Relaxed structures from a DFT study of interstitial Cu at the Sb core of the 90° Shockley partial in GaSb (F-43m)

They can include metastable forms and reference structures, such as a clean host or a free molecule. Learned potentials proposed many of the starting structures, and made any amorphous part.

The defect in the dipole's cell (CuGa288Sb288, charge -2, net moment 1 μB), relaxed in r2SCAN:
577
Lattice="21.2393 -21.3152 0.0118 23.7565 21.3152 -0.032 0 0 17.3492" pbc="T T T"
Sb 22.122 -18.21 0.018
Ga 24.594 -17.31 0.017
Sb 24.488 -14.654 0.014
Sb 16.975 -14.647 0.01
Ga 19.482 -13.755 0.017
Ga 26.952 -13.719 0.008
Sb 11.878 -11.108 0.015
Sb 19.444 -11.091 0.014
Sb 26.914 -11.08 0.006
Ga 21.952 -10.208 0.013
Sb 29.41 -7.574 0.001
Sb 21.981 -7.549 0.017
Ga 24.487 -6.656 0.013
Ga 31.899 -6.724 0.015
Ga 9.303 -6.624 0.017
Ga 16.981 -6.648 0.007
Sb 31.913 -4.094 0.001
Sb 9.214 -3.958 0.022
Sb 17.1 -3.987 0.004
Sb 24.6 -4 0.019
Ga 4.155 -3.104 0.018
Ga 19.652 -3.11 0.013
Ga 27.108 -3.1 0.011
Sb 20.001 -0.463 0.015
Sb 27.437 -0.457 0.004
Sb 41.342 -0.466 -0.004
Ga 1.254 0.449 0.042
Ga 22.519 0.45 0.011
Ga 38.815 0.376 0.03
Sb 38.353 3.039 -0.016
Sb 22.845 3.099 0.007
Sb 15.511 3.236 0.007
Ga 25.371 4.002 0.004
Ga 40.84 4.004 -0.013
Ga 17.99 4.056 0.009
Sb 33.087 6.587 -0.014
Sb 18.064 6.687 0.006
Sb 25.497 6.661 0.003
Ga 28.021 7.545 0.002
Ga 35.625 7.507 -0.02
Ga 20.548 7.569 0
Sb 13.122 10.196 -0.017
Sb 20.573 10.215 -0.003
Sb 28.061 10.209 -0.003
Ga 15.615 11.04 0.003
Ga 23.061 11.111 -0.009
Ga 30.58 11.091 0.001
Sb 15.59 13.669 0.019
Sb 23.025 13.765 -0.014
Sb 30.556 13.762 -0.008
Ga 18.045 14.609 -0.018
Ga 25.516 14.658 -0.014
Sb 25.417 17.314 -0.019
Ga 20.402 18.191 -0.02
Ga 34.393 -3.284 0.07
Sb 3.792 -0.447 0.105
Ga 8.604 0.431 0.084
Sb 34.835 -0.707 0.363
Ga 14.934 0.678 0.353
Ga 12.651 0.668 1.352
Sb 13.224 -3.863 2.009
Sb 11.873 3.16 2.032
Sb 30.627 -11.089 2.149
Ga 13.172 -6.553 2.098
Ga 38.014 -3.132 2.148
Sb 37.44 -0.554 2.085
Ga 42.546 0.459 2.149
Sb 34.343 3.066 2.104
Ga 37.004 3.881 2.148
Ga 7.031 4.059 2.128
Ga 14.284 4.152 2.139
Sb 36.906 6.581 2.144
Ga 9.417 7.601 2.103
Sb 21.662 17.289 2.142
Ga 24.128 18.194 2.146
Sb 18.39 -18.203 2.179
Ga 20.874 -17.298 2.187
Sb 20.755 -14.643 2.182
Sb 28.191 -14.617 2.159
Ga 15.673 -13.787 2.18
Ga 23.246 -13.755 2.18
Sb 15.657 -11.102 2.173
Sb 23.203 -11.099 2.178
Ga 33.125 -10.267 2.164
Ga 10.622 -10.171 2.188
Ga 18.18 -10.205 2.186
Ga 25.691 -10.197 2.18
Sb 33.11 -7.643 2.171
Sb 10.634 -7.471 2.18
Sb 18.211 -7.533 2.194
Sb 25.715 -7.546 2.18
Ga 35.596 -6.817 2.215
Ga 20.739 -6.658 2.189
Ga 28.21 -6.659 2.171
Sb 35.615 -4.201 2.208
Sb 5.461 -3.969 2.196
Sb 20.859 -3.996 2.199
Sb 28.304 -4.007 2.179
Ga 23.387 -3.096 2.189
Ga 30.807 -3.142 2.185
Ga 7.966 -3.02 2.235
Ga 15.852 -3.048 2.151
Sb 31.028 -0.479 2.178
Sb 16.4 -0.432 2.25
Sb 23.685 -0.445 2.204
Ga 18.89 0.442 2.212
Ga 26.231 0.452 2.179
Sb 4.598 3.102 2.176
Sb 19.142 3.097 2.178
Sb 26.608 3.1 2.171
Ga 21.638 4 2.179
Ga 29.175 3.968 2.165
Sb 29.284 6.641 2.169
Sb 21.76 6.657 2.169
Sb 14.35 6.762 2.17
Ga 31.833 7.491 2.173
Ga 16.846 7.565 2.174
Ga 24.26 7.56 2.169
Sb 16.855 10.195 2.176
Sb 24.303 10.22 2.164
Sb 31.868 10.191 2.167
Ga 19.329 11.096 2.163
Ga 26.808 11.117 2.163
Sb 19.291 13.741 2.154
Sb 26.788 13.78 2.159
Ga 21.766 14.64 2.154
Ga 29.296 14.681 2.164
Sb 23.805 20.853 2.16
Ga 33.537 0.376 2.33
Ga 5.096 0.459 2.259
Sb 7.685 -0.356 2.423
Sb 12.663 -0.38 3.879
Ga 12.077 -2.976 4.232
Ga 38.825 0.414 4.158
Ga 10.67 4.115 4.231
Sb 16.981 -14.654 4.344
Sb 24.486 -14.652 4.35
Ga 19.488 -13.76 4.349
Ga 26.963 -13.757 4.343
Sb 19.451 -11.099 4.348
Sb 26.913 -11.11 4.343
Ga 14.395 -10.162 4.332
Ga 21.958 -10.212 4.348
Ga 29.395 -10.23 4.325
Sb 21.991 -7.555 4.349
Sb 29.389 -7.598 4.34
Sb 14.407 -7.468 4.307
Ga 31.883 -6.79 4.337
Ga 24.493 -6.652 4.349
Sb 31.895 -4.17 4.349
Sb 39.222 -4.049 4.318
Sb 41.367 -0.463 4.309
Ga 1.26 0.457 4.341
Cu 34.097 1.735 4.332
Sb 15.431 3.101 4.283
Sb 22.852 3.102 4.348
Sb 38.349 3.06 4.312
Sb 8.205 3.231 4.331
Ga 32.972 3.948 4.297
Ga 17.919 3.98 4.34
Ga 25.38 4.007 4.341
Ga 40.848 3.998 4.31
Sb 18.036 6.633 4.338
Sb 10.657 6.743 4.255
Sb 25.507 6.671 4.335
Ga 20.523 7.535 4.336
Ga 35.66 7.503 4.327
Ga 13.13 7.609 4.338
Ga 28.03 7.567 4.33
Sb 13.122 10.23 4.339
Sb 20.559 10.187 4.328
Sb 28.084 10.238 4.328
Ga 15.622 11.049 4.349
Ga 23.046 11.094 4.332
Ga 30.609 11.139 4.326
Sb 23.013 13.749 4.325
Sb 30.621 13.829 4.324
Ga 18.057 14.622 4.325
Ga 25.502 14.643 4.325
Sb 25.393 17.298 4.319
Ga 20.43 18.197 4.313
Sb 22.131 -18.204 4.356
Ga 24.604 -17.303 4.357
Sb 11.882 -11.111 4.352
Ga 16.953 -6.611 4.361
Ga 9.387 -6.503 4.358
Sb 24.611 -3.998 4.35
Sb 17.037 -3.939 4.373
Sb 9.414 -3.792 4.363
Ga 34.375 -3.362 4.363
Ga 4.12 -3.116 4.353
Ga 19.61 -3.09 4.363
Ga 27.119 -3.101 4.353
Sb 3.77 -0.456 4.359
Sb 27.408 -0.451 4.36
Sb 19.949 -0.442 4.444
Ga 15.147 0.428 4.4
Ga 29.94 0.381 4.415
Ga 22.487 0.453 4.391
Sb 30.389 3.042 4.356
Sb 33.107 6.611 4.381
Sb 15.606 13.674 4.364
Ga 8.796 0.665 4.698
Sb 33.928 -0.769 4.885
Ga 11.074 0.656 5.704
Sb 37.81 -0.485 6.407
Sb 11.818 3.146 6.378
Ga 9.43 7.587 6.445
Sb 18.374 -18.207 6.522
Ga 20.864 -17.307 6.526
Sb 20.748 -14.649 6.523
Sb 28.192 -14.606 6.527
Ga 15.709 -13.753 6.51
Ga 23.242 -13.761 6.522
Sb 15.674 -11.08 6.497
Sb 23.197 -11.104 6.52
Sb 30.636 -11.091 6.49
Ga 10.622 -10.174 6.521
Ga 18.195 -10.2 6.514
Ga 25.687 -10.203 6.51
Ga 33.123 -10.231 6.516
Sb 25.709 -7.554 6.518
Sb 33.115 -7.605 6.521
Sb 10.632 -7.476 6.524
Sb 18.227 -7.538 6.51
Ga 35.606 -6.778 6.537
Ga 20.751 -6.66 6.516
Ga 28.203 -6.673 6.513
Ga 13.166 -6.557 6.497
Sb 5.433 -4.005 6.511
Sb 20.871 -4.003 6.514
Sb 28.288 -4.03 6.523
Sb 13.212 -3.865 6.488
Ga 7.925 -3.05 6.511
Ga 23.398 -3.102 6.519
Ga 30.767 -3.14 6.498
Ga 37.996 -3.148 6.48
Sb 31.285 -0.561 6.477
Sb 23.72 -0.452 6.532
Ga 26.228 0.465 6.524
Ga 42.569 0.459 6.476
Sb 4.597 3.116 6.518
Sb 19.116 3.088 6.517
Sb 26.603 3.112 6.514
Ga 14.303 4.01 6.468
Ga 21.627 3.987 6.512
Ga 29.158 4.002 6.511
Ga 37.081 3.965 6.495
Ga 7.042 4.073 6.527
Sb 21.752 6.649 6.507
Sb 36.957 6.638 6.5
Sb 14.33 6.659 6.486
Sb 29.269 6.666 6.505
Ga 16.819 7.525 6.503
Ga 24.257 7.547 6.505
Ga 31.807 7.535 6.527
Sb 16.847 10.163 6.51
Sb 24.298 10.207 6.5
Sb 31.858 10.218 6.501
Ga 19.326 11.07 6.495
Ga 26.803 11.098 6.499
Sb 19.299 13.716 6.483
Sb 26.776 13.759 6.493
Ga 21.768 14.641 6.495
Ga 29.281 14.651 6.488
Sb 21.673 17.295 6.486
Ga 24.141 18.205 6.493
Sb 23.861 20.87 6.505
Sb 35.59 -4.149 6.557
Ga 15.803 -3.007 6.566
Sb 7.343 -0.434 6.618
Ga 18.653 0.448 6.605
Ga 4.865 0.454 6.567
Sb 34.575 2.982 6.598
Sb 16.053 -0.347 6.753
Ga 35.345 0.383 6.796
Sb 11.072 -0.41 8.21
Sb 14.441 -7.522 8.643
Sb 39.223 -4.094 8.633
Ga 11.709 -3.004 8.558
Ga 29.967 0.404 8.602
Ga 38.91 0.404 8.611
Ga 10.684 4.094 8.565
Sb 10.648 6.721 8.612
Ga 13.131 7.568 8.65
Ga 18.06 14.584 8.648
Sb 22.128 -18.207 8.699
Ga 24.599 -17.306 8.696
Sb 16.977 -14.645 8.688
Sb 24.493 -14.649 8.69
Ga 19.484 -13.754 8.692
Ga 26.958 -13.712 8.684
Sb 11.877 -11.109 8.691
Sb 19.444 -11.091 8.69
Sb 26.923 -11.071 8.681
Ga 14.401 -10.202 8.669
Ga 21.953 -10.207 8.688
Ga 29.413 -10.197 8.659
Sb 29.429 -7.556 8.676
Sb 21.98 -7.549 8.692
Ga 24.486 -6.656 8.689
Ga 31.921 -6.694 8.69
Ga 9.302 -6.622 8.693
Ga 16.979 -6.649 8.682
Sb 31.954 -4.053 8.681
Sb 9.212 -3.957 8.697
Sb 17.099 -3.988 8.679
Sb 24.599 -4 8.695
Ga 4.156 -3.105 8.698
Ga 19.65 -3.111 8.689
Ga 27.107 -3.1 8.688
Sb 20 -0.463 8.692
Sb 27.417 -0.455 8.681
Sb 41.409 -0.466 8.657
Ga 1.276 0.454 8.74
Ga 22.518 0.451 8.69
Sb 38.362 3.044 8.673
Sb 8.268 3.11 8.665
Sb 22.847 3.101 8.685
Sb 30.408 3.052 8.656
Sb 15.511 3.235 8.681
Ga 33.006 3.864 8.684
Ga 25.376 4.001 8.687
Ga 40.851 4.008 8.669
Ga 17.989 4.057 8.682
Sb 33.092 6.569 8.658
Sb 18.064 6.689 8.678
Sb 25.497 6.662 8.679
Ga 28.02 7.544 8.684
Ga 35.623 7.505 8.658
Ga 20.547 7.57 8.675
Sb 13.124 10.195 8.656
Sb 20.572 10.217 8.671
Sb 28.06 10.209 8.673
Ga 15.615 11.042 8.674
Ga 23.061 11.109 8.669
Ga 30.578 11.092 8.676
Sb 15.594 13.671 8.69
Sb 23.026 13.762 8.665
Sb 30.555 13.763 8.666
Ga 25.517 14.656 8.665
Sb 25.419 17.312 8.662
Ga 20.418 18.184 8.653
Ga 34.458 -3.286 8.775
Sb 3.806 -0.447 8.794
Ga 8.602 0.431 8.76
Ga 14.935 0.678 9.027
Sb 34.981 -0.713 9.201
Ga 12.651 0.668 10.026
Sb 37.568 -0.651 10.628
Sb 13.224 -3.863 10.683
Sb 11.873 3.159 10.706
Sb 28.192 -14.618 10.834
Sb 15.65 -11.112 10.848
Sb 30.627 -11.09 10.824
Ga 33.124 -10.271 10.836
Sb 33.111 -7.65 10.843
Ga 28.215 -6.653 10.844
Ga 13.171 -6.552 10.772
Ga 38.017 -3.254 10.815
Ga 15.852 -3.047 10.826
Sb 31.059 -0.464 10.831
Ga 42.535 0.463 10.84
Ga 36.93 3.848 10.817
Ga 7.033 4.059 10.804
Ga 14.283 4.152 10.813
Sb 29.288 6.637 10.845
Sb 36.884 6.559 10.823
Sb 21.759 6.659 10.845
Sb 14.351 6.761 10.844
Ga 9.418 7.599 10.777
Ga 16.846 7.564 10.846
Ga 24.26 7.56 10.847
Sb 16.855 10.194 10.848
Sb 24.303 10.219 10.841
Sb 31.868 10.187 10.835
Ga 19.329 11.094 10.841
Ga 26.808 11.115 10.84
Sb 19.29 13.739 10.836
Sb 26.788 13.778 10.837
Ga 21.765 14.638 10.833
Ga 29.297 14.68 10.84
Sb 21.659 17.288 10.825
Ga 24.127 18.194 10.827
Sb 23.798 20.854 10.848
Sb 18.392 -18.2 10.861
Ga 20.879 -17.296 10.866
Sb 20.755 -14.642 10.858
Ga 15.654 -13.802 10.854
Ga 23.247 -13.753 10.855
Sb 23.204 -11.098 10.853
Ga 10.62 -10.17 10.863
Ga 18.173 -10.211 10.86
Ga 25.693 -10.194 10.854
Sb 10.633 -7.47 10.854
Sb 18.208 -7.538 10.869
Sb 25.72 -7.543 10.853
Ga 35.603 -6.847 10.897
Ga 20.736 -6.66 10.863
Sb 35.596 -4.235 10.933
Sb 5.462 -3.97 10.874
Sb 20.857 -3.998 10.874
Sb 28.315 -4.001 10.851
Ga 23.385 -3.096 10.865
Ga 30.819 -3.125 10.863
Ga 7.967 -3.021 10.911
Sb 16.4 -0.432 10.925
Sb 23.687 -0.445 10.882
Ga 18.891 0.443 10.889
Ga 5.102 0.459 10.945
Ga 26.232 0.454 10.866
Sb 34.279 3.002 10.877
Sb 4.6 3.101 10.854
Sb 19.142 3.099 10.852
Sb 26.622 3.101 10.851
Ga 21.638 4.001 10.855
Ga 29.198 3.961 10.862
Ga 31.838 7.487 10.85
Sb 7.69 -0.356 11.103
Ga 33.565 0.424 11.078
Sb 12.664 -0.38 12.554
Ga 12.078 -2.976 12.906
Sb 41.254 -0.465 12.945
Ga 38.675 0.424 12.903
Ga 10.671 4.113 12.905
Sb 10.656 6.741 12.93
Sb 22.133 -18.205 13.033
Ga 24.606 -17.303 13.033
Sb 16.968 -14.661 13.018
Sb 24.485 -14.653 13.024
Ga 19.478 -13.766 13.023
Ga 26.961 -13.759 13.018
Sb 11.88 -11.114 13.024
Sb 19.446 -11.103 13.022
Sb 26.911 -11.113 13.017
Ga 14.39 -10.165 13.005
Ga 21.955 -10.215 13.021
Ga 29.392 -10.234 13
Sb 21.99 -7.556 13.023
Sb 29.386 -7.602 13.012
Sb 14.407 -7.47 12.981
Ga 31.88 -6.798 13.008
Ga 24.494 -6.652 13.021
Ga 16.952 -6.611 13.035
Ga 9.388 -6.504 13.032
Sb 31.899 -4.183 13.016
Sb 39.209 -4.06 13.024
Sb 24.614 -3.998 13.022
Sb 17.037 -3.939 13.048
Sb 9.415 -3.793 13.038
Ga 4.119 -3.117 13.03
Ga 19.61 -3.09 13.038
Ga 27.122 -3.097 13.022
Sb 3.763 -0.457 13.039
Sb 27.432 -0.45 13.035
Ga 1.25 0.454 13.028
Sb 30.429 3.034 13.042
Sb 15.43 3.102 12.958
Sb 22.854 3.102 13.022
Sb 38.308 3.076 12.98
Sb 8.207 3.229 13.007
Ga 17.918 3.981 13.014
Ga 25.383 4.005 13.016
Ga 40.83 3.991 12.983
Sb 18.035 6.634 13.012
Sb 33.087 6.582 13.046
Sb 25.51 6.67 13.01
Ga 20.522 7.536 13.013
Ga 35.623 7.498 12.999
Ga 13.129 7.606 13.012
Ga 28.035 7.563 13.006
Sb 13.12 10.226 13.013
Sb 20.557 10.19 13.007
Sb 28.086 10.235 13.002
Ga 15.623 11.033 13.027
Ga 23.045 11.094 13.009
Ga 30.611 11.136 12.997
Sb 15.604 13.654 13.049
Sb 23.011 13.75 13.004
Sb 30.623 13.826 12.997
Ga 18.05 14.61 13.011
Ga 25.501 14.643 13.001
Sb 25.392 17.298 12.997
Ga 20.408 18.198 12.987
Ga 34.357 -3.31 13.073
Sb 19.951 -0.442 13.12
Ga 15.147 0.429 13.075
Ga 29.977 0.374 13.088
Ga 22.489 0.453 13.069
Ga 33.038 3.884 13.064
Sb 33.933 -0.731 13.408
Ga 8.801 0.665 13.376
Ga 11.078 0.657 14.381
Sb 31.35 -0.583 15.133
Ga 42.475 0.445 15.144
Sb 11.82 3.147 15.053
Ga 14.303 4.012 15.144
Ga 9.429 7.583 15.119
Sb 18.361 -18.209 15.19
Ga 20.856 -17.312 15.196
Sb 20.742 -14.653 15.196
Sb 28.19 -14.609 15.201
Ga 15.7 -13.753 15.186
Ga 23.237 -13.764 15.195
Sb 15.672 -11.08 15.17
Sb 23.194 -11.107 15.193
Sb 30.632 -11.097 15.164
Ga 10.622 -10.174 15.192
Ga 18.193 -10.201 15.188
Ga 25.684 -10.205 15.183
Ga 33.118 -10.239 15.191
Sb 25.707 -7.555 15.191
Sb 33.105 -7.617 15.195
Sb 10.633 -7.477 15.198
Sb 18.227 -7.538 15.184
Ga 35.595 -6.793 15.216
Ga 20.752 -6.66 15.189
Ga 28.201 -6.672 15.184
Ga 13.166 -6.557 15.171
Sb 35.56 -4.173 15.235
Sb 5.436 -4.007 15.185
Sb 20.873 -4.003 15.188
Sb 28.287 -4.028 15.193
Sb 13.213 -3.865 15.163
Ga 30.77 -3.151 15.16
Ga 7.927 -3.051 15.185
Ga 23.401 -3.102 15.191
Ga 37.952 -3.143 15.174
Ga 15.804 -3.007 15.241
Sb 23.73 -0.453 15.206
Sb 37.683 -0.481 15.151
Ga 4.868 0.453 15.239
Ga 26.242 0.46 15.197
Sb 34.498 3.038 15.21
Sb 4.599 3.114 15.192
Sb 19.115 3.089 15.19
Sb 26.608 3.109 15.187
Ga 21.626 3.987 15.184
Ga 29.164 3.994 15.172
Ga 37.024 3.968 15.186
Ga 7.043 4.071 15.202
Sb 21.753 6.648 15.182
Sb 36.947 6.641 15.164
Sb 14.329 6.66 15.162
Sb 29.275 6.661 15.18
Ga 16.82 7.521 15.18
Ga 24.258 7.547 15.178
Ga 31.812 7.54 15.184
Sb 16.848 10.158 15.19
Sb 24.299 10.206 15.174
Sb 31.858 10.221 15.175
Ga 19.323 11.074 15.175
Ga 26.805 11.097 15.171
Sb 19.291 13.722 15.172
Sb 26.777 13.758 15.166
Ga 21.76 14.648 15.169
Ga 29.283 14.648 15.161
Sb 21.66 17.304 15.161
Ga 24.13 18.208 15.165
Sb 23.797 20.869 15.165
Sb 7.345 -0.435 15.292
Ga 18.652 0.449 15.279
Sb 16.052 -0.346 15.428
Ga 35.175 0.442 15.37
Sb 11.074 -0.411 16.885
Ga 11.71 -3.005 17.233
Ga 30.004 0.382 17.249
Ga 10.685 4.094 17.24
Ga 14.403 -10.2 17.343
Ga 29.403 -10.211 17.332
Sb 14.442 -7.521 17.317
Sb 39.199 -4.063 17.327
Sb 30.399 3.044 17.328
Sb 8.269 3.11 17.34
Ga 32.977 3.887 17.276
Sb 10.647 6.721 17.287
Ga 13.13 7.569 17.326
